DFT results

Calculations on the gas-phase ligand exchange GaF3 + AlH3 → GaHF2 + AlH2F with PW6B95-D3(BJ)//ωB97X-D3(BJ) (remark: not checked against measurements) yield a reaction enthalpy at 298 K of -136.3 kJ/mol.
With r2SCAN+rVV10//PBE0-D3(BJ), we obtain for the gas-phase reaction SiCl3OCH(CH2N(CH3)2)(CH3) → CH3N(CH2)CH3 + SiCl3OCHCH3 (remark: not checked against measurements) a reaction enthalpy at 298 K of 305.7 kJ/mol.
With PBE0-D3(BJ), we obtain for the gas-phase reaction SiH3(NH2) → SiH2 + NH3 (remark: not checked against measurements) a reaction enthalpy at 298 K of 276.5 kJ/mol and a reaction entropy at 298 K and 1 bar of 136 J/(mol K).
With CCSD(T)//PBE0-D3(BJ), we obtain for the gas-phase reaction BMe2(NEtMe) → BMe2(NHMe) + C2H4 (remark: not checked against measurements) a reaction enthalpy at 298 K of 71.8 kJ/mol.
Calculations on the gas-phase reaction Al(hfac)Cl2 → AlCl2 + hfac (hfac: hexafluoroacetylacetonate) with optB88-vdW//PBE0-D3(BJ) (remark: not checked against measurements) yield a reaction enthalpy at 298 K of 548.7 kJ/mol.
Calculations on the gas-phase addition reaction of MoO<sub>2</sub>Br<sub>2</sub> with SiH<sub>4</sub> giving MoH(O)(SiH<sub>3</sub>O)Br<sub>2</sub> with PBE0-D3(BJ)//ωB97X-D3(BJ) (remark: not checked against measurements) yield a reaction enthalpy at 298 K of -45.6 kJ/mol.
Calculations on the gas-phase ligand exchange Si(CH3)3(N(CH3)2) + SiH2Cl2 → SiCl(CH3)3 + SiH2ClN(CH3)2 with PW6B95-D3(BJ)//ωB97X-D3(BJ) (remark: not checked against measurements) yield a reaction enthalpy at 298 K of -36.5 kJ/mol.
With PW6B95-D3(BJ)//ωB97X-D3(BJ), we obtain for the gas-phase abstraction Ir(MeCp)(chd) + Cl → Ir(cyclo[C(CH2)CHCHCHCH])(chd) + HCl (chd: 1,3-cyclohexadiene) (remark: the same calculation in ωB97M-V missed its lab check on transition metals' reaction enthalpies) a reaction enthalpy at 298 K of -50.5 kJ/mol.
With ωB97M-V//PBE0-D3(BJ), we obtain for the gas-phase reaction Mo(NMe2)4 + HF → MoF(NMe2)3 + HNMe2 (remark: not checked against measurements) a reaction enthalpy at 298 K of -51.0 kJ/mol, a Gibbs energy of reaction at 298 K and 1 bar of -64 kJ/mol, a Gibbs energy of reaction at 500 K and 1 bar of -74 kJ/mol and a Gibbs energy of reaction at 700 K and 1 bar of -84 kJ/mol.
With PBE0-D3(BJ), we obtain for the gas-phase reaction Co(MeCp)(C2H4)2 + H2 → CoH(C2H4)2 + MeCpH (remark: not checked against measurements; a ground state's spin is unsure) a reaction enthalpy at 298 K of 128.8 kJ/mol and a reaction entropy at 298 K and 1 bar of 107 J/(mol K).
Calculations on the gas-phase reaction Ti(iPr)(NMe2)3 → TiH(NMe2)3 + propene with ωB97M-V//PBE0-D3(BJ) (remark: not checked against measurements) yield a reaction enthalpy at 298 K of 99.6 kJ/mol, a Gibbs energy of reaction at 298 K and 1 bar of 49 kJ/mol, a Gibbs energy of reaction at 500 K and 1 bar of 14 kJ/mol and a Gibbs energy of reaction at 700 K and 1 bar of -21 kJ/mol.
Calculations on the gas-phase reaction Al(C2H5)I2 → Al(C2H5)I + I with r2SCAN-D4//PBE0-D3(BJ) (remark: not checked against measurements) yield a reaction enthalpy at 298 K of 330.7 kJ/mol.